Formula & Space group & System & Method & Remark & Result & measured \\
\hline
Mg2RhCuSb2 & I-42d & - & r2SCAN+rVV10 & - & bulk modulus B 92 GPa & - \\
(0001) Mo7N13 surface & P-3m1 & - & r2SCAN+rVV10 & - & work function φ 7.12 eV & - \\
LaFe8Sc15S32 & R-3m & - & DFT-r2SCAN & - & ΔHf -1.70 eV/atom & - \\
(100) AgInP2O7 surface & P2_1/c & - & DFT-r2SCAN & - & γ_surf 0.53 J/m2 & - \\
rhombohedral LaAlO3 & R-3c & slab: large & RPBE & - & RPBE-calculated adsorption energy E_ads for OH 0.94 eV & - \\
(100) rock salt PbSe surface & Fm-3m & - & r2SCAN+rVV10 & - & electron affinity at the semilocal level 3.86 eV; semilocal ionization energy 4.44 eV & PbSe (Fm-3m): electron affinity = 4.2 eV \\
(001) ThCr2Si2-type LuIr2Si2 surface & - & - & DFT-r2SCAN & - & γ_surf 1.73 J/m2 & - \\
(11-21) VMnSi4 surface & P6_422 & without spin polarization & DFT-r2SCAN & may be polar & γ_surf 2.08 J/m2 & - \\
Ba8AcZn3Ta6O27 & P-31m & neutral vacant O site (Va_O) & DFT-r2SCAN & - & change in total cell magnetization due to one vacancy 1.88 μB & - \\
Ba2TaAs3 & Pnma & - & r2SCAN+rVV10 & - & bulk modulus B 42 GPa & - \\
K2YPd5As2 & I4/mmm & - & DFT-r2SCAN & - & total magnetic moment per atom 0.00 μ_B/atom & - \\
(10-10) MgZnSi2O6 surface & R3 & - & DFT-r2SCAN & - & γ_surf 1.10 J/m2 & - \\
RhIrP & P42/mmc & (110) surface & DFT-r2SCAN & - & γ_surf 1.96 J/m2 & - \\
(11-3) Cd4Ta2O9 surface & P2_1/c & - & DFT-r2SCAN & - & γ_surf 1.13 J/m2 & - \\
Sc3Ru5Si & R-3m & - & DFT-r2SCAN & the magnetic order is undecided & max. atomic moment 0.71 μB; saturation magnetisation μ_0M_s 0.14 T; abs(P(EF)) 2 %; min(E_non-FM) − EFM -1 meV per magnetic atom & - \\
Tl2Ir2O7 & P3121 & (01-11) surface & DFT-r2SCAN & - & γ_surf 1.31 J/m2 & - \\